Simulation summary

r²SCAN on HSE06 geometries predicts that the S-O pair (SN–ON) in wurtzite AlN [P63mc, hexagonal] (charge +1, spin 1/2, about C1 symmetry, nucleus: Al with 4 N at 1.88 to 1.91 Å, 3.25 Å from the atom with the most spin) (remark: this charge is never the stable one; the isotropic part lacks core polarization) has an isotropic ²⁷Al HFCC of 30.9 MHz and a ²⁷Al anisotropic hyperfine constant b (A∥ = a + 2b) of 1.54 MHz.